Computed values

- Rb₃Na₃MnBr₈ (R-3m): HSE maximum absolute local magnetic moment on Mn (atomic-sphere integration) 4.60 μ_B
- Co₅O₈ (C2): HSE maximum absolute local magnetic moment on Co (atomic-sphere integration) 2.48 μ_B
- AgBiCuO4 (Imma): HSE maximum absolute local magnetic moment on Cu (atomic-sphere integration) 0.73 μ_B, maximum absolute local magnetic moment on O (atomic-sphere integration) 0.14 μ_B
- CuCoP₂O₇ (P1): HSE maximum absolute local magnetic moment on Co (atomic-sphere integration) 2.58 μ_B, maximum absolute local magnetic moment on Cu (atomic-sphere integration) 0.80 μ_B